[r2SCAN ΔSCF] germanium-I, Sb–Si complex (Sb_Ge–Si_Ge), at the measured lattice, charge +1, atom: Ge with 3 Ge at 2.44 to 2.45 Å and 1 Sb at 2.63 Å, 2.6 Å from the defect (remark: such values missed their lab check; one k-point can split like atoms by about 0.3 eV): Ge 2p binding energy shift with respect to the pristine bulk = 0.43 eV, initial-state Ge 2p binding-energy shift with respect to the pristine crystal = 0.44 eV, screening contribution to the Ge 2p binding-energy shift with respect to the pristine crystal = -0.01 eV